Calculated properties

* Hf1 P4 V6 (P-6m2), neutral v(P) center (9-fold site), 33-atom cell: PBEsol density of states within about 0.4 eV of the Fermi energy 0.836 states/eV per atom
* Ti6CO2 (P-31m): SCAN+rVV10 density of states within about 0.4 eV of the Fermi energy 0.758 states/eV per atom